{"compound": "m-HfO2", "system": "molybdenum substituting for hafnium (MoHf), charge 0, spin 1, about C1 symmetry, nucleus: Hf with 7 O at 2.05 to 2.25 Å, 3.42 Å from the atom with the most spin", "method": "hybrid DFT (HSE06)", "remark": "hardly checked against measurements for such a metal; the isotropic part lacks core polarization", "¹⁷⁷Hf principal hyperfine coupling constant (smallest in magnitude) [MHz]": 6.35, "intermediate-magnitude principal value of the ¹⁷⁷Hf hyperfine tensor [MHz]": 6.74, "largest-magnitude principal value of the ¹⁷⁷Hf hyperfine tensor [MHz]": 7.46}